DFT results

Within r2SCAN+rVV10, the (113) face of coccinite (HgI2) (I-terminated, with Hg beneath) is found to have a tensile surface stress averaged over directions of 0.0 N/m. Within r2SCAN meta-GGA, the (001) face of Pd2RhSc8 (space group C2/m, No. 12) (Sc-terminated, with ScPd beneath) is found to have a tensile surface stress averaged over directions of 1.0 N/m. The (041) face of NiS5Ta (space group Cmcm, No. 63) (S-terminated, with a half-occupied layer of Ni and S beneath) was studied in r2SCAN+rVV10, where its tensile surface stress averaged over directions equals -0.4 N/m. The (101) face of BeGeSb2 (space group I-42d, No. 122) (terminated by a half-occupied layer of Sb, with Be beneath) was studied in r2SCAN+rVV10, where its tensile surface stress averaged over directions equals 2.3 N/m. The (001) surface of Sc2S (space group P4/nmm) (ending in S over Sc) was studied in r2SCAN meta-GGA, where its tensile surface stress averaged over directions equals 1.3 N/m. The (010) face of FHHgO (space group P2_12_12_1, No. 19) (OF-terminated, with Hg2H2 beneath) was studied in r2SCAN meta-GGA, where its tensile surface stress averaged over directions equals 0.1 N/m. Within r2SCAN meta-GGA, the (112) face of Ge2Pt2Y (space group P4/nmm, No. 129) (PtGe-terminated, with Y2Pt2Ge2 beneath) is found to have a tensile surface stress averaged over directions of 1.8 N/m. Within r2SCAN+rVV10, the (40-1) surface of Mn2NbSe6 (space group C2/m) (ending in Se (out of MnSe) over Mn (out of MnSe) and Se) is found to have a tensile surface stress averaged over directions of 0.4 N/m.